DFT results

tetragonal Zr2TaSi2 (space group P4/mbm) by DFT (r2SCAN) → D_calc 7.909 g cm⁻³, mean nearest-neighbour (NN) spacing 2.592 Å, cell parameter a 6.858 Å, lattice parameter c 3.746 Å, avg. NN distance at the Ta site (4 neighbors) 2.710 Å
triclinic ordered ZnGe0.5Si0.5Sb1.5As0.5 (space group P1) by DFT (r2SCAN) → D_calc 5.286 g cm⁻³, mean nearest-neighbour (NN) spacing 2.497 Å, cell parameter a 5.969 Å, b lattice parameter 5.993 Å, lattice parameter c 7.232 Å, average distance from As to its 4 nearest neighbors 2.452 Å
monoclinic ordered PbSnTe0.5SSe0.5 (space group Cm) by DFT (r2SCAN) → D_calc 6.698 g cm⁻³, mean nearest-neighbour (NN) spacing 2.890 Å, cell parameter a 14.49 Å, b lattice parameter 4.300 Å, lattice parameter c 7.438 Å, β angle of the conventional unit cell 99.29 deg
LaPbSbO6 (space group P312) by DFT (r2SCAN) → D_calc 6.975 g cm⁻³, mean nearest-neighbour (NN) spacing 2.069 Å, cell parameter a 5.470 Å, lattice parameter c 5.180 Å, avg. NN distance at the Pb site (6 neighbors) 2.171 Å
monoclinic Tl3TeBr (space group C2/m) by r2SCAN+rVV10 → D_calc 7.695 g cm⁻³, mean nearest-neighbour (NN) spacing 3.235 Å, cell parameter a 12.14 Å, b lattice parameter 4.499 Å, lattice parameter c 13.41 Å, β angle of the conventional unit cell 104.7 deg
monoclinic ordered TaAl0.5Ga0.5B (space group Pm) by DFT (r2SCAN) → D_calc 10.68 g cm⁻³, mean nearest-neighbour (NN) spacing 2.226 Å, average distance from Al to its 9 nearest neighbors 2.703 Å, average distance from Ga to its 9 nearest neighbors 2.705 Å
trigonal Y3PdAg2 (space group P-3m1) by DFT (r2SCAN) → D_calc 7.099 g cm⁻³, mean nearest-neighbour (NN) spacing 3.075 Å, cell parameter a 5.061 Å, lattice parameter c 6.210 Å, avg. NN distance at the Ag site (14 neighbors) 3.303 Å
rhombohedral Y2SnS (space group R-3m) by DFT-PBEsol → D_calc 5.700 g cm⁻³, mean nearest-neighbour (NN) spacing 2.812 Å, cell parameter a 3.817 Å, lattice parameter c 22.76 Å, avg. NN distance at the Sn site (6 neighbors) 3.131 Å
cubic LaCd2 (space group Fd-3m) by DFT (r2SCAN) → D_calc 7.729 g cm⁻³, mean nearest-neighbour (NN) spacing 3.197 Å, cell parameter a 8.551 Å, avg. NN distance at the Cd site (6 neighbors) 3.023 Å
tetragonal RbKTe (space group P4/nmm) by DFT (r2SCAN) → D_calc 3.128 g cm⁻³, mean nearest-neighbour (NN) spacing 3.529 Å, cell parameter a 5.417 Å, lattice parameter c 9.123 Å, avg. NN distance at the K site (4 neighbors) 3.475 Å
YHfRuIr (space group I4/mmm) by DFT (r2SCAN) → D_calc 12.64 g cm⁻³, mean nearest-neighbour (NN) spacing 2.833 Å, cell parameter a 4.636 Å, lattice parameter c 13.71 Å, average distance from Ir to its 13 nearest neighbors 3.024 Å, average distance from Ru to its 13 nearest neighbors 3.023 Å
tetragonal ordered HgS0.5Se0.25Te0.25 (space group P-4m2) by DFT (r2SCAN) → D_calc 7.641 g cm⁻³, mean nearest-neighbour (NN) spacing 2.631 Å, cell parameter a 4.364 Å, lattice parameter c 12.24 Å, avg. NN distance at the Hg site (4 neighbors) 2.668 Å
Mo2Si (space group P-3m1) by DFT (r2SCAN) → D_calc 8.362 g cm⁻³, mean nearest-neighbour (NN) spacing 2.635 Å, cell parameter a 4.310 Å, lattice parameter c 2.716 Å, avg. NN distance at the Si site (14 neighbors) 2.837 Å
monoclinic Ge2SnTe2S2 (space group Cm) by DFT-PBEsol → D_calc 5.549 g cm⁻³, mean nearest-neighbour (NN) spacing 2.638 Å, cell parameter a 15.05 Å, b lattice parameter 3.822 Å, lattice parameter c 6.756 Å, β angle of the conventional unit cell 116.1 deg
cubic NbRuP (space group F-43m) by DFT (r2SCAN) → D_calc 7.584 g cm⁻³, mean nearest-neighbour (NN) spacing 2.520 Å, cell parameter a 5.819 Å, avg. NN distance at the P site (4 neighbors) 2.520 Å
monoclinic ordered In0.5Ga0.25Al0.25As0.25Sb0.75 (space group Cm) by DFT (r2SCAN) → D_calc 5.255 g cm⁻³, mean nearest-neighbour (NN) spacing 2.614 Å, cell parameter a 14.55 Å, b lattice parameter 4.414 Å, lattice parameter c 7.655 Å, β angle of the conventional unit cell 99.74 deg
monoclinic ordered As0.5P1.5Bi (space group Cm) by r2SCAN+D3(BJ) → D_calc 6.285 g cm⁻³, mean nearest-neighbour (NN) spacing 2.467 Å, cell parameter a 11.63 Å, b lattice parameter 3.754 Å, lattice parameter c 8.272 Å, β angle of the conventional unit cell 121.0 deg
LaYCu2 (space group Amm2) by DFT (r2SCAN) → D_calc 6.332 g cm⁻³, mean nearest-neighbour (NN) spacing 2.796 Å, cell parameter a 4.557 Å, b lattice parameter 3.884 Å, lattice parameter c 10.52 Å, avg. NN distance at the Cu site (9 neighbors) 2.959 Å
tetragonal B7NAs6 (space group I-4m2) by DFT (r2SCAN) → D_calc 5.119 g cm⁻³, mean nearest-neighbour (NN) spacing 1.999 Å, cell parameter a 3.288 Å, lattice parameter c 32.36 Å, avg. NN distance at the As site (4 neighbors) 2.040 Å
rhombohedral NaIrF6 (space group R-3) by DFT (r2SCAN) → D_calc 4.740 g cm⁻³, mean nearest-neighbour (NN) spacing 1.938 Å
rhombohedral LiAu2BiCl6 (space group R-3) by DFT (r2SCAN) → D_calc 5.576 g cm⁻³, mean nearest-neighbour (NN) spacing 2.507 Å, cell parameter a 6.816 Å, lattice parameter c 18.26 Å, avg. NN distance at the Au site (6 neighbors) 3.102 Å
monoclinic ordered Sr2MgSb1.5As0.5 (space group Cm) by DFT (r2SCAN) → D_calc 4.219 g cm⁻³, mean nearest-neighbour (NN) spacing 2.970 Å, cell parameter a 17.49 Å, b lattice parameter 4.664 Å, lattice parameter c 8.101 Å, β angle of the conventional unit cell 90.39 deg
trigonal ordered Cd0.5Zn0.5S0.25Te0.75 (space group P3m1) by hybrid DFT (HSE06) → D_calc 5.379 g cm⁻³, mean nearest-neighbour (NN) spacing 2.646 Å, cell parameter a 4.360 Å, lattice parameter c 14.45 Å, avg. NN distance at the Zn site (4 neighbors) 2.632 Å
tetragonal zinc monoselenide (space group P4_2/mnm) by DFT (r2SCAN) → D_calc 5.014 g cm⁻³, mean nearest-neighbour (NN) spacing 2.428 Å, cell parameter a 6.889 Å, lattice parameter c 4.029 Å, average distance from Zn to its 4 nearest neighbors 2.458 Å; vs experiment: ZnSe (F-43m): density 5.266 g/cm³